Simulation summary

When the (001) surface plane of YNbSi (space group I4/mmm) (15.5 Å thick film) is calculated with r²SCAN+SOC, the average DOS within approximately ±0.2 eV of the Fermi level is 0.763 states/eV per atom.

When the (100) surface plane of SrMg2Rh2 (space group P4/mbm) (7.8 Å thick film) is calculated with HSE06 hybrid DFT, the theoretical electronic band gap is 0.0 eV.

We ran DFT-LDA on MnIr2Ni6 (space group P-1) (remark: not the ground state) and found that its average DOS within approximately ±0.2 eV of the Fermi level is 1.682 states/eV per atom, its near-EF spin polarization is 11.76 % and its largest atomic spin magnetic moment is 2.539 Bohr magnetons.

We ran HSE06 hybrid DFT on a (100) film of GaSb (about 14 Å thick, with As for the outermost Sb) and found that its theoretical electronic band gap is 0.0 eV.

We ran r2SCAN meta-GGA on Fe4Rh4Ni5 (space group P-1) and found that its average DOS within approximately ±0.4 eV of the Fermi level is 0.680 states/eV per atom, its near-EF spin polarization is -35.57 % and its largest atomic spin magnetic moment is 3.252 Bohr magnetons.

We ran r2SCAN meta-GGA on the (100) surface plane of Na2PtSe2 (space group Cmc2_1) (3.7 Å thick film) and found that its mean NN distance is 2.548 Å, its distance between the top and bottom atomic planes of the slab is 2.284 Å and its shortest interatomic distance is 2.328 Å.

When Re-site Tc (Tc_Re) in LiBa2ReN4 (space group P2_1/m) (sublattice concentration 1/4) is calculated with CAM-B3LYP, the theoretical widest DOS gap near the Fermi level EF is 5.630 eV and the theoretical energy gap between occupied and unoccupied states is 5.630 eV.

We ran optB88-vdW on a neutral missing Ta atom (V_Ta) (6-fold site) in Zr2Ta4C5Si (space group Pm) (simulation box of 24 atoms) and found that its average DOS within approximately ±0.4 eV of the Fermi level is 0.304 states/eV per atom.

When the (100) surface plane of RhAgTe4 (space group P2/m) (20.5 Å thick film) is calculated with HSE06 hybrid DFT, the average DOS within approximately ±0.2 eV of the Fermi level is 0.212 states/eV per atom.

When CaPt4Si2 (space group P4_2/mnm) is calculated with AM05, the average DOS within approximately ±0.4 eV of the Fermi level is 0.420 states/eV per atom.

When a (100) film of YCo2BGe (~7 Å thick, indexed on the ordered crystal's axes) is calculated with r2SCAN meta-GGA, the vacuum work function is 3.8 eV.

We ran r2SCAN meta-GGA on In5GaN4As2 (space group Cm) and found that its average DOS within approximately ±0.4 eV of the Fermi level is 0.063 states/eV per atom.

When a neutral Ge-on-Ca antisite in BaCaGeS4 (space group P21/m) (56-atom cell, from the pure elements) is calculated with DFT (PBEsol), the E_f is 4.2 eV.

We ran DFT (PBEsol) on the (100) surface plane of ZrRhAg2 (space group I4/mmm) (5.7 Å thick film) and found that its surface energy γ is 2.0 J m⁻².

We ran DFT (PBEsol) on the (010) surface plane of CuIrS2 (space group P2_1/m) (12.5 Å thick film) and found that its surface energy γ is 1.1 J m⁻².

When the (100) surface plane of Na2CdGeO4 (space group I-4) (12.8 Å thick film) is calculated with DFT-LDA, the theoretical electronic band gap is 1.5 eV.